Computed values

Q: What does PBEsol on HSE06 geometries give for O on C's site next to O on C's site in 4H-SiC (P63mc) (4H polytype, charge -1, spin 1/2, on the hexagonal site of C and the hexagonal site of C, about C1 symmetry, nucleus: C with 4 Si at 1.86 to 1.94 Å, 4.68 Å from the atom with the most spin)?
A: The A_iso(¹³C) is 29.9 MHz, the ¹³C anisotropic hyperfine parameter b (A∥ = a + 2b) is 2.15 MHz and the Voronoi atomic spin population ρ is 0.025 electrons.